{"formula": "monoclinic hafnium oxide", "case": "Te_O center, O site with 4 Hf ligands, mean bond length 2.20 Å, net spin moment 0 μB when the charge is +6 and 1 μB when it is +5", "xc": "r2SCAN + one-dimensional multiphonon theory with HSE06 coupling", "remark": "it has rearranged away from the named sites; one charge is never the lowest (negative U); an unsure charge correction; one vibration describes it poorly; other routes probably dominate; such values missed their lab check badly, and real capture can be far faster", "direct non-radiative multiphonon capture cross-section for electrons at 300 K, defect initially in charge state +6 [cm²]": 2.5e-22}
{"formula": "amorphous SiO2 with 4.1 OH per nm²", "case": "band of the symmetric C-H stretch of CH3 bonded to N (2 modes per cell) at the reacting site after the step O-H* + SiMe2(NMe2)2 → O-SiMe(NMe2)2* + CH4, 1.5 nm² cell", "xc": "r2SCAN+rVV10", "remark": "such values missed their lab check in r2SCAN+rVV10; one small patch, and a learned potential made the glass; the product may have lower forms", "intensity-weighted average harmonic wavenumber [cm-1]": 2976, "anharmonic wavenumber estimated from a Morse potential [cm-1]": 2841, "harmonic freq. (deuterated, H → D) [cm-1]": 2145}
{"formula": "amorphous SiO2 with one OH group per six Si atoms (Si36O75H6 model)", "case": "one triplet O2 molecule, bottleneck of one cell, centre to nearest atom in the undisturbed glass: 2.37 Å, closest contact: O–O 2.64 Å, transition state", "xc": "r2SCAN+rVV10", "remark": "the glass is a bond-switching model; the search can miss sites where the gas takes an electron or reacts", "highest harmonic eigenfrequency of the guest with the glass immobilised [cm-1]": 1620, "guest harm. vib. freq. (2nd highest, glass fixed) [cm-1]": 230, "ω_harm of the guest (3rd highest mode, fixed host) [cm-1]": 180, "4th largest harmonic wavenumber of the guest species with the host immobilized [cm-1]": 120, "5th largest harmonic wavenumber of the guest species with the host immobilized [cm-1]": 100}
{"formula": "free-standing ZrO2 slab (parent phase: polar orthorhombic Pca21, orientation: (001), cation layers: 7)", "case": "polar axis along c, clean surfaces, labeled by the as-cut polarization", "xc": "r2SCAN+rVV10", "remark": "not checked against measurements; the film left that phase as it relaxed, and what it became depends on the search", "average bond length in cation layer 1 from the positive polar surface [Å]": 2.049, "average bond length in cation layer 2 from the positive polar surface [Å]": 2.103, "average bond length in cation layer 3 from the positive polar surface [Å]": 2.133, "average bond length in cation layer 4 from the positive polar surface [Å]": 2.136, "average bond length in cation layer 5 from the positive polar surface [Å]": 2.135, "average bond length in cation layer 6 from the positive polar surface [Å]": 2.127}
{"formula": "the reaction Ti(NH)Br3* → TiBr3* + NH* on N/Ti-terminated TiN(100)", "xc": "optB88-vdW//rev-vdW-DF2", "remark": "this method puts whole depositions too far uphill", "reaction energy for separately adsorbed reactants and products [eV]": 1.94}
{"formula": "cubic rhodium silicide", "sg": "P213", "case": "freestanding 0.86-nm-diameter nanowire oriented along the [110] direction, 30 atoms per unit cell, composition Rh15Si15", "xc": "PBEsol on rescaled r2SCAN geometries", "remark": "this method missed its lab check on elements' work functions", "Φ [eV]": 4.78}
{"formula": "low-density amorphous InGaZnO4 (4.75 g/cm³)", "case": "O vacancy (charge +1; the missing O was bonded to 1 In, 2 Ga and 1 Zn; nearest metals Ga at 1.9 Å, Ga at 2.1 Å, In at 2.3 Å, Zn at 2.5 Å and Ga at 2.9 Å)", "xc": "HSE06 on r2SCAN geometries", "remark": "not checked against measurements; a learned potential made the glass; this form is never the stable one in HSE06", "In, Ga and H hyperfine-induced ESR width (SD of the full spectrum about its centre) [mT]": 101.6, "rms EPR linewidth ΔB_rms (whole pattern, In, Ga and H hyperfine structure, top-contributing nucleus left out) [mT]": 31.8, "spin PR (fraction of the ~170-atom supercell)": 0.033}
{"formula": "added oxygen atom in amorphous Mo2C", "case": "single supercell, highest TS on the easiest percolation path, d(Mo) = 1.94, 1.94, 2.01 Å, w/o ZPE", "xc": "PBEsol on rescaled r2SCAN geometries", "remark": "not checked against measurements; for H in metallic glasses such barriers are mostly above the measured ones; a learned potential made the glass", "permeation activation energy (per atom, referenced to gas-phase triplet O2) [eV]": -0.15, "activation barrier for diffusion [eV]": 2.58}
{"formula": "single Mn atom adsorbed on graphene", "xc": "rev-vdW-DF2", "remark": "the same calculation in r2SCAN+rVV10 missed its lab check on barriers", "ΔE_hop, easy direction [eV]": 0.040}
{"formula": "alpha-alumina", "sg": "R-3c", "case": "Ru_i center, total spin moment of 0 μB in the +2 charge state and 1 μB in the +1 charge state", "xc": "DFT-r2SCAN", "remark": "from an extrapolated curve; such barriers missed their lab check, and real ones can be far lower", "electron capture barrier Eb (classical, CCD, initial charge state q = +2) [eV]": 0.15}
{"formula": "Si(001) 2×1 surface, H-terminated away from the reaction site, with one P atom immediately beneath the site", "case": "reaction Cl* + H* → HCl(g) (recombinative desorption) at the two atoms of one dimer (Si-Cl and Si-H), surface supercell of 2.36 nm²", "xc": "transition-state theory on RPBE//r2SCAN+rVV10", "remark": "r2SCAN+rVV10 missed its lab check on barriers", "log10 of the rate constant in s⁻¹ at 400 °C": 0.6, "log10 of the rate constant in s⁻¹ at 600 °C": 3.6, "log10 of the rate constant in s⁻¹ at 800 °C": 5.6, "log10 of the rate constant in s⁻¹ at 1000 °C": 6.9}
{"formula": "second transition state in the aqueous cleavage of the Si-H bond of Si(OSiH3)3-H (a cluster model of silicon's native oxide) by HF2⁻ with NH4⁺", "case": "3 further explicit waters, etchant at 1 mol/L, its parts already together, associative path; at this point: Si-F forms, Si-H breaks and H transfer", "xc": "B3LYP-D4/C-PCM", "length of the Si–H bond to the leaving group [Å]": 1.872, "imaginary-mode frequency νi (magnitude) [cm-1]": 375}
{"formula": "CH2CH2OH adsorbed on Ru(0001)", "xc": "rev-vdW-DF2", "q_Bader(ads) [e]": -0.25, "adsorbate-induced work function change, one adsorbate per 1.02 nm² [eV]": -0.92, "upper end of the adsorbate's harmonic vibrational spectrum [cm-1]": 3581}
{"formula": "rock salt-type ZnO:Sr (25% of cations)", "case": "σ = 0, single SQS configuration, Zn36Sr12O48", "xc": "r2SCAN+rVV10", "Zn effective coordination number": 4.8, "mean bond length around Zn [Å]": 2.092, "Sr effective coordination number": 5.7, "mean bond length around Sr [Å]": 2.449, "O effective coordination number": 4.3, "mean bond length around O [Å]": 2.126}
{"formula": "two-atom system of uncharged O and Ir in free space", "case": "lowest potential curve found, separated-atom asymptote set to zero", "xc": "scalar-relativistic ωB97M-V", "remark": "not checked against measurements; lacks spin-orbit coupling, which matters here", "interaction energy ΔE_int at 0.8 Å [eV]": 150.6, "interaction energy ΔE_int at 0.9 Å [eV]": 84.44, "interaction energy ΔE_int at 1 Å [eV]": 46.63, "interaction energy ΔE_int at 1.1 Å [eV]": 24.19, "interaction energy ΔE_int at 1.2 Å [eV]": 10.73, "interaction energy ΔE_int at 1.3 Å [eV]": 2.863}
{"formula": "diamond cubic silicon", "sg": "Fd-3m", "case": "vacancy-assisted diffusion of substitutional Sb on Si sites, path: the lowest for long-range travel, charge -1", "xc": "DFT-r2SCAN", "remark": "a rival form or path lies close; this method missed its lab check", "activation volume for migration (positive when the barrier increases with pressure) [Å^3]": -1.6, "rate of change of the diffusion barrier with equibiaxial tensile strain in the (001) plane, lowest value over orientations [meV/%]": -134, "biaxial strain sensitivity of the activation energy for migration, (001) plane, tension positive, signed maximum over orientations [meV/%]": 85, "(∂Em/∂ε)_min over orientations, uniaxial stress along [110], tension positive [meV/%]": -63, "(∂Em/∂ε)_max over orientations, uniaxial stress along [110], tension positive [meV/%]": 42}